DFT results

With r²SCAN+rVV10, we obtain for a bilayer of GaSe-type In2SSe (Se-In-In-S from the bottom) on GaSe-type In2SSe (S-In-In-Se from the bottom) with its upper layer shifted 5/12 of the cell's long diagonal from AbbA AccA stacking (sites lettered from the bottom, anions in capitals, AbbA BaaB is at 1/3) (remark: not checked against measurements) an energy relative to AbbA BaaB stacking of 9.29 meV per unit cell and an interlayer spacing between the facing atomic planes of 3.239 Å.